Calculated properties

Formula  Space group  Functional  Shear modulus of elasticity [GPa]  Young's modulus (Y) [GPa]
Sr3Ge2B6O16  P-1, no. 2  DFT-r2SCAN  51  129
RaSr2O3  P-3m1, no. 164  DFT-r2SCAN  47  119
PbCu2CdTe3S  Cm, no. 8  r²SCAN+rVV10  17  45
Ag5B3  I4/mcm  DFT-r2SCAN  26  72
Ta8Tc  I4/mmm, no. 139  r²SCAN+rVV10  78  209
Ba10Bi7Nb3O30  P-1, no. 2  r²SCAN+rVV10  43  116
Bi7Ta3O18  P1  r²SCAN+rVV10  52  131
Hf2Zr2O  Cmce, no. 64  DFT-r2SCAN  75  190